Compound  Space group  Case  Theory  Calculated band-gap energy [eV]  experimental value
CdHgZn2Se4  Cm  -1% uniaxial strain along [100]  HSE06  1.31  -
Ti₃NbAl₂  P3̄m1, trigonal  -  PBEsol  0.00  -
YMgRh2Ge2  P-3m1  -  r²SCAN+SOC  0.00  -
rhombohedral barium titanate  -  -  RS-DDH  3.89  BaTiO3 (P4mm): band gap = 3.1 eV (undoped, approximate)
ScIr₂NiB  P4/mmm, tetragonal  -  HSE06  0.00  -
VRuSi  I4mm, tetragonal  on the lattice of MoRuSi  HSE06  0.00  -
NbW₂Au₃  P4/mmm, tetragonal  -  WC  0.00  -
Sc3Ge  Pm-3m  -  PBEsol  0.00  -